First-principles data

Within LDA, the As$_{Ti}$ defect in tausonite (strontium titanium oxide) (substituted fraction x = 1/8) (remark: doubtful) is found to have a net spin moment of the cell of 0.005 μB and a largest spin moment on one atom of 0.000 μB.
An ultrathin sheet of HfSe$_2$ (hafnium diselenide) (R$\bar{3}$m) (1L) was studied in SCAN+rVV10, where its cleavage energy equals 0.2 J/m².
Within r2SCAN, the C$_{i}^{0}$ defect in L12 trinickel aluminide (32-site supercell) is found to have a largest shift of a host atom of 0.075 Å.
An ultrathin sheet of ordered In$_{0.5}$Ga$_{0.5}$Te was studied in r2SCAN, where its lattice constant a equals 4.205 Å and its height between the outermost atoms equals 5.268 Å.
Within r2SCAN, the Pt$_{Rh}$ defect in CuRh$_2$Se$_4$ (I4$_1$/amd) (substituted fraction x = 1/8) is found to have a substitution energy of 0.1 eV.
Within r2SCAN, the (010) surface plane of CaMg$_5$Pt$_6$ (Cmmm) (thickness t = 6.4 Å) is found to have a work function of 4.2 eV.
The Pt$_{Ge}$ defect in beta-germanium(IV) nitride (P6$_3$/m) (substituted fraction x = 1/12) was studied in LDA (remark: doubtful: it includes the strain energy of another functional's geometry), where its substitution energy equals 4.8 eV.
The Hf$_{Y}$ defect (next to 6 S) in Y$_6$Se$_2$S$_3$ (C2/m) (substituted fraction x = 1/18) was studied in vdW-DF, where its density of states within about 0.4 eV of the Fermi level equals 0.632 states/eV per atom.
Within PET-OMat-S+D3(BJ) (machine-learned potential), the Hf$_{i}^{0}$ defect in HfZrSe$_3$Te (Pm) (24-atom supercell, referenced to the pure elements) is found to have a formation energy of -1.1 eV.
Within r2SCAN, a (0001) surface slab of Fe$_7$Ni$_2$ (roughly 7 Å in thickness, a {111} face of the cubic parent, outermost iron substituted with ruthenium) is found to have a net magnetic moment of 2.2 μB per atom.
Ir$_3$RhSn$_2$ (Pmn2$_1$) was studied in vdW-DF3-opt2 (remark: doubtful: it includes the strain energy of another functional's geometry), where its formation energy equals -0.1 eV per atom.
Nb substituting for Hf in a sheet of HfS2 (1 in 16) was studied in TM, where its calculated widest gap near the Fermi level equals 0.971 eV and its calculated gap between filled and empty levels equals 0.000 eV.
Within TM, a neutral Fe-on-Au antisite in Sc2FeAu (P4/mmm) (32-atom cell, from the pure elements) (remark: doubtful: it includes the strain energy of another functional's geometry) is found to have a formation energy of 2.5 eV.
Within HISS, Hf substituting for V in MgV2O4 (I41/amd) (1 in 8) is found to have a net spin moment of the cell of 3 μB and a largest spin moment on one atom of 1.808 μB.
Within PBEsol, the Zr$_{La}$ defect in LaAu$_3$As$_2$ (P$\bar{1}$) (substituted fraction x = 1/4) is found to have a lattice constant a of 4.328 Å, a lattice constant b of 7.618 Å, a lattice constant c of 8.352 Å, a mean distance from the doped site to its 12 nearest neighbours of 3.092 Å and a change in volume per atom of -2.122 %.
The (10$\bar{1}$0) surface plane of BaPdO$_3$ (P6$_3$mc) (thickness t = 9.8 Å) was studied in HSE06, where its calculated band gap equals 3.3 eV.
Ba$_2$Ga$_3$Al$_4$Ge (P$\bar{4}$m2) was studied in HSE06, where its density of states within about 0.4 eV of the Fermi level equals 0.218 states/eV per atom.
GaAl$_2$B$_2$As$_5$ (R3m) was studied in r2SCAN, where its lattice constant a equals 3.769 Å and its lattice constant c equals 46.68 Å.
Within r2SCAN+SOC, the Ti$_{Nb}$ defect in TaNb$_2$W$_4$Mo (Pmmm) (substituted fraction x = 1/8) is found to have a density of states within about 0.4 eV of the Fermi level of 0.574 states/eV per atom.
Ni$_3$Ag$_6$Sb$_2$ (C2/m) was studied in PET-OMat-S (machine-learned potential), where its formation energy equals 0.1 eV per atom.
TiVGe (I4/mmm) was studied in PBEsol, where its density of states within about 0.2 eV of the Fermi level equals 0.565 states/eV per atom, its shear modulus (Hill average) equals 63.73 GPa, its Young's modulus (Hill average) equals 169.2 GPa, its elastic constant C11 equals 198.1 GPa, its elastic constant C12 equals 176.3 GPa and its elastic constant C13 equals 100.0 GPa.
Within r2SCAN+rVV10, the C$_{S}$ defect in 1T-niobium disulphide (x_C = 5.56%) is found to have a lattice constant a of 3.384 Å, a lattice constant c of 5.892 Å, a mean distance from the doped site to its 3 nearest neighbours of 2.028 Å and a change in volume per atom of 0.064 %.
The (110) surface plane of Co$_3$Cu$_4$ (Imm2) (thickness t = 10.1 Å) was studied in MEAM (force field), where its surface energy equals 1.4 J/m².
The Y$_{Ti}$ defect in B2 TiRu (Pm$\bar{3}$m) (substituted fraction x = 1/16) was studied in PBEsol, where its substitution energy equals 1.8 eV.